With DFT-PBEsol, we obtain for ordered RuGe0.5Si0.5 in Pmn2_1, #31 (-0.5% (001) biaxial strain) a lattice constant a of 2.960 Å, a lattice constant b of 5.832 Å, a lattice constant c of 6.397 Å, a density of 9.110 g/cm³, a mean distance to the nearest neighbour of 2.449 Å and a shortest distance from Ru to its first shell of neighbours of 2.430 Å.
Calculations on C in Cmcm with DFT-r2SCAN yield an energy relative to the diamond structure of 260.9 meV/atom.
With DFT-PBEsol, we obtain for Pb2BiTaO6 in Amm2 (+3.38% shear strain between [001] and [100]) a mean electron mass of 0.55 m_e.
With DFT-PBE, we obtain for PbMgS2 in R3m, #160 (at the lattice parameters of PbCdS2) a mean electron mass of 0.81 m_e.